{"formula": "W2Mo2S7Se", "sg": "P3m1", "case": "+1.5% (0001) biaxial strain", "xc": "optB88-vdW", "computed band-gap energy [eV]": 0.37}
{"formula": "In2P2S2Te5Se", "sg": "P1", "case": "+1% [010] uniaxial strain, lateral dimensions fixed", "xc": "hybrid DFT (HSE06)", "computed band-gap energy [eV]": 1.46}
{"formula": "Cd3SSe2", "sg": "P3m1", "xc": "DFT (LDA)", "computed band-gap energy [eV]": 0.50}
{"formula": "GdSnO", "sg": "P4/nmm", "xc": "hybrid DFT (HSE06)", "computed band-gap energy [eV]": 0.00}
{"formula": "LaYRu2Co2B4", "sg": "C222", "case": "+1.5% [100] uniaxial strain, lateral dimensions fixed", "xc": "rev-vdW-DF2", "computed band-gap energy [eV]": 0.00}
{"formula": "Ba2Ag5LaSe5S", "sg": "Cm", "case": "-0.5% (010) biaxial strain", "xc": "r²SCAN50", "computed band-gap energy [eV]": 4.42}
{"formula": "MgRuZn", "sg": "Imma", "xc": "SCAN+rVV10", "computed band-gap energy [eV]": 0.00}
{"formula": "Mg2HgZnTe3S", "sg": "Cm", "xc": "vdW-DF2", "computed band-gap energy [eV]": 0.67}